DFT results

According to Stillinger-Weber (force field), Hg5SSe4 [R3m] (+2% uniaxial strain along [0001]) has an E_strain of 2.141 meV/atom and a uniaxial stress (tension positive) of 1.260 GPa.

According to EAM (force field), FeCo2Ni [Cmmm] (-1% biaxial strain in the (001) plane) has an E_strain of 1.944 meV/atom and a mean biaxial stress (tension positive) of -3.063 GPa.

According to PET-OMAD-S (machine-learned potential), LaCuOSe [P4/nmm] (ε_biax = +2% in the (001) plane) has an E_strain of 6.355 meV/atom and a mean biaxial stress (tension positive) of 2.918 GPa.

At the r2SCAN level, Sr₂HfZrO₆ [I4/m] (ε_biax = +1.6% in the (001) plane) shows an E_strain of 6.545 meV/atom and a mean biaxial stress (tension positive) of 4.644 GPa.

At the PET-OMat-S (machine-learned potential) level, a sheet of Bi2Sb2Te3Se3 (-0.8% biaxial strain in its plane) shows an E_strain of 0.802 meV/atom and an avg. in-plane σ_2D (tension > 0) of -0.516 N/m.

At the EAM (force field) level, TiWAl₆ [P4/mmm] (ε_biax = -1.6% in the (001) plane) (remark: doubtful: it relaxed to a cell whose proportions differ from the given one's by over 8%) shows an E_strain of 2.580 meV/atom and a mean biaxial stress (tension positive) of -1.581 GPa.

According to LDA, Al₂NP [R3m] (ε_biax = -1% in the (11-20) plane) has an E_strain of 2.266 meV/atom and a mean biaxial stress (tension positive) of -2.622 GPa.

At the EAM (force field) level, Fe4PtNi5 [P2/m] (-3% biaxial strain in the (100) plane) shows an E_strain of 21.39 meV/atom and a mean biaxial stress (tension positive) of -10.33 GPa.